DFT results

## Sc2CuS3Se (space group P-6m2, hexagonal), +1.5% uniaxial strain along [11-20]
PBE+D3(BJ) results
average transverse strain: -0.526 %

## Cs2ZrPCl (space group P-6m2, hexagonal)
DFT-LDA results
remark: doubtful: it includes the strain energy of another functional's geometry
enthalpy of formation: -0.83 eV per atom

## Ga5AlN6 (space group Cm, monoclinic), -1.5% biaxial strain in the (001) plane
PET-OMAD-S+D3(BJ) (machine-learned potential) results
average volume per atom: 10.8 Å³ per atom

## Ge3Sn3N8 (space group P-6, hexagonal)
PET-OMat-S (machine-learned potential) results
Voigt–Reuss–Hill shear modulus: 49.39 GPa
Young's modulus (Voigt–Reuss–Hill average): 125.8 GPa
elastic stiffness c11: 148.9 GPa
elastic stiffness c12: 67.40 GPa
elastic stiffness c13: 36.36 GPa
elastic stiffness c33: 266.1 GPa

## VSnS4 (space group P3m1), -1% biaxial strain in the (0001) plane
PBE+D3(BJ) results
theoretical bandgap energy: 0.00 eV

## LiMg6GaO8 (space group P4/mmm, tetragonal), -1% uniaxial strain along [110]
GGA-PBE results
CBM effective mass: 0.43 m0

## rock-salt niobium monocarbide (space group Fm-3m, cubic), +2.25% biaxial strain in the (001) plane, other dimensions held
PET-OMat-S (machine-learned potential) results
remark: without LO-TO splitting
maximum zone-center phonon frequency (no LO-TO splitting): 481 cm⁻¹
observed: unstrained NbC (Fm-3m): zone-centre TO phonon 17 THz (zone-centre optical mode, TO and LO not distinguished)

## Ba2AlTaO6 (barium aluminum tantalate) (space group P4/mmm, tetragonal)
GGA-PBE results
average volume per atom: 13.2 Å³ per atom